At the BEEF-vdW level, a (110)-oriented Zr₂N surface [#141] (7.9 Å film) (remark: doubtful: it includes the strain energy of another functional's geometry) shows a surface energy of 2.30 J/m².
According to r²SCAN, a (112̄0)-oriented CrKS₂ surface [#164] (3.6 Å film) has a surface energy of 0.50 J/m².
At the r²SCAN level, the (11-20) surface of GaBP2 [P3m1] (8.7 Å film) shows a surface energy of 0.46 J/m².
At the GGA-PBEsol level, a (010)-oriented Au₆La₅Sr surface [#65] (7.9 Å film) shows a surface energy of 0.87 J/m².
At the PET-OMat-S (machine-learned potential) level, a (112̄0)-oriented AgPt₃ surface [#166] (4.1 Å film) shows a surface energy of 1.67 J/m².
At the PBEsol+U level, a (101̄0)-oriented CmCl₃ surface [#176] (12.7 Å film) (remark: doubtful: it includes the strain energy of another functional's geometry) shows a surface energy of 0.13 J/m².
According to HSE, a (111)-oriented ThCs₂I₆ surface [#225] (20.6 Å film) has a surface energy of 0.03 J/m².
At the r²SCAN+D3(BJ) level, a (001)-oriented orthorhombic NbCaO₃ surface (10.9 Å film) (remark: doubtful: it includes the strain energy of another functional's geometry) shows a surface energy of 1.62 J/m².
According to GGA-PBEsol, the (100) surface of Be2HgZn3S6 [C2] (16.7 Å film) has a surface energy of 0.57 J/m².
According to HSE12, a (100)-oriented Nb₂Te₃ surface [#12] (12.4 Å film) (remark: doubtful: it includes the strain energy of another functional's geometry) has a surface energy of 0.01 J/m².
At the rSCAN level, a (001)-oriented MoCs₂O₂S₂ surface [#15] (13.1 Å film) (remark: doubtful: it includes the strain energy of another functional's geometry) shows a surface energy of 0.13 J/m².
According to GGA-PBEsol, a (110)-oriented NiRhMo₂ surface [#47] (6.6 Å film) has a surface energy of 2.72 J/m².